Simulation summary

| crystal | symmetry | system | method | remark | result |
|---|---|---|---|---|---|
| Ge3Si3N8 | R3, #146 | neutral v_{N} (next to 1 Ge and 2 Si), 28-atom cell | PBE0@PBE | - | calculated gap between filled and empty levels 1.729 eV; net spin moment of the cell 1 μB; largest spin moment on one atom 0.195 μB |
| Nb2S3Te | P3m1, #156 | neutral v_{Nb} (6-fold site), 24-atom cell, from the pure elements | optB88-vdW | doubtful: it includes the strain energy of another functional's geometry | formation energy 5.50 eV |
| HfZrGe2O8 | I-4 | neutral Ge vacancy (site 1 of 2), 24-atom cell, from the pure elements | GGA-PBE | - | formation energy 10.50 eV |
| BaS | P6_3/mmc, #194 | (11-20)-oriented surface, 8.7 Å film | r²SCAN | - | mean distance to the nearest neighbour 3.050 Å; distance between the film's outermost nuclei 6.328 Å; shortest distance between two atoms 3.033 Å |
| TiNbSi4 | P21/m | - | MS2 | doubtful: it includes the strain energy of another functional's geometry | formation energy -0.35 eV/atom |
| NiHg2CdPb2 | R-3m, #166 | - | GGA-PBE | - | density of states within about 0.2 eV of the Fermi level 0.464 states/eV per atom |
| AuGa | Pnma | (001) surface, 6.3 Å film | GGA-PBEsol | - | work function 4.18 eV |
| Ca5ZnO6 | P2/m | - | GGA-PBE | - | volume 13.5 Å³/atom |
| Cs6Cl5Br | Cmmm, #65 | neutral v_{Cl} (site 1 of 3), 24-atom cell, from the pure elements | GGA-PBEsol | - | formation energy 4.45 eV |
| Ti2CN | R-3m, #166 | - | r²SCAN | - | density of states within about 0.4 eV of the Fermi level 0.306 states/eV per atom |
| In3ScAl2N6 | P31m | Hg substituting for In, 1 in 9 | AM05 | doubtful: it includes the strain energy of another functional's geometry | substitution energy 3.37 eV |
| HgPb2Sn | Cm, #8 | (010)-oriented surface, 3.4 Å film | PET-OMAD-S (machine-learned potential) | doubtful | surface energy 0.42 J/m2 |
| ZrSe2 | P2_1/c, #14 | Nb_{Zr}, 25% Nb | r²SCAN | - | lattice constant a 6.429 Å; lattice constant b 6.647 Å; lattice constant c 6.689 Å; mean distance from the doped site to its 7 nearest neighbours 2.698 Å; change in volume per atom -1.333 % |
| chalcopyrite CuAlS2 | - | (110)-oriented surface, 5.7 Å film | GGA-PBE | - | electron affinity 4.57 eV |
| BiSb3Se6 | - | neutral v_{Se} (site 1 of 6) in a sheet, 20-atom cell | GGA-PBEsol | - | calculated widest gap near the Fermi level 0.305 eV; calculated gap between filled and empty levels 0.305 eV |
| InScTe3 | Cm, #8 | ultrathin sheet, 1 layer | PBE+D3(BJ) | doubtful | ionization energy 4.90 eV |
| Al3GaF12 | Im-3m, #229 | - | HSE06@PBE | - | calculated band gap 8.59 eV |
| NbZn3 | - | (111) film, about 9 Å thick, with Ag for the outermost Zn | GGA-PBE | - | mean distance to the nearest neighbour 2.721 Å; height between the outermost atoms 7.404 Å; distance from a replaced site to the nearest atom of the rest of the film 2.816 Å |
| HfZrO4 | P2_1/m, #11 | (010)-oriented surface, 7.2 Å film | HSE06@PBE | - | electron affinity 1.72 eV |
| Nb2AsP | Imm2, #44 | neutral v_{Nb} (next to 2 As and 4 P), under -0.75% of biaxial strain in the (001) plane ({001} on the underlying tetragonal axes), 36-atom cell | GGA-PBEsol | - | density of states within about 0.4 eV of the Fermi level 0.445 states/eV per atom |
| BiSbSTe2 | R3m | sheet, 2 layers | PBEsol+D3 | doubtful | ionization energy 5.94 eV |
| δ′-NbN | - | (11-20)-oriented surface, 6.0 Å film | PET-OMat-S (machine-learned potential) | - | surface energy 2.22 J/m2 |
| Sc3GaAl2N6 | C2/m, #12 | - | GGA-PBEsol | - | volume 9.9 Å³/atom |
| FePd | R-3m, #166 | (11-20)-oriented surface, 4.0 Å film | GGA-PBEsol | - | work function 4.65 eV |